Simulation summary

O vacancy decorated with 2 F atoms near the amorphous Al<sub>2</sub>O<sub>3</sub>/amorphous InGaZnO<sub>4</sub> interface, in the amorphous Al<sub>2</sub>O<sub>3</sub>, 0.4 Å away from interface 2 | HISS (remark: one site in one model; includes a wider rearrangement of the stack; not checked against measurements) | E<sub>b</sub> relative to 2 free F atoms (positive if bound), at fixed charge q = 0: 10.96 eV
O vacancy decorated with 2 F atoms near the amorphous SiO<sub>2</sub>/amorphous InGaZnO<sub>4</sub> interface, in the amorphous InGaZnO<sub>4</sub>, 1.2 Å away from interface 2 | HISS (remark: one site in one model; includes a wider rearrangement of the stack; a lower structure may be missing; not checked against measurements) | energy released on binding 2 free F atoms, for E<sub>F</sub> = E<sub>VBM</sub> of amorphous InGaZnO<sub>4</sub>: 3.70 eV | E<sub>b</sub> relative to 2 free F atoms (positive if bound), E<sub>F</sub> at midgap of a-InGaZnO<sub>4</sub>: 7.25 eV
an O vacancy with added 2 F near the interface of amorphous Al2O3 on amorphous InGaZn4O7, 1.9 Å into the amorphous Al2O3 from interface 1 | HISS (remark: one site in one model; a lower structure may be missing; not checked against measurements) | E<sub>b</sub> relative to 2 free F atoms (positive if bound), at fixed charge q = +2: 4.99 eV | energy released on binding 2 free F atoms, for E<sub>F</sub> = E<sub>VBM</sub> of amorphous InGaZn<sub>4</sub>O<sub>7</sub>: 4.99 eV | E<sub>b</sub> relative to 2 free F atoms (positive if bound), E<sub>F</sub> at midgap of a-InGaZn<sub>4</sub>O<sub>7</sub>: 6.41 eV | energy released on binding 2 free F atoms, for E<sub>F</sub> = E<sub>CBM</sub> of amorphous InGaZn<sub>4</sub>O<sub>7</sub>: 9.80 eV
an O vacancy with added 2 F near the interface of amorphous HfO2 on amorphous InGaZnO4, 0.8 Å into the amorphous InGaZnO4 from interface 1 | r2SCAN (remark: one site in one model; includes a wider rearrangement of the stack; not checked against measurements) | E<sub>b</sub> relative to 2 free F atoms (positive if bound), at fixed charge q = 0: 10.52 eV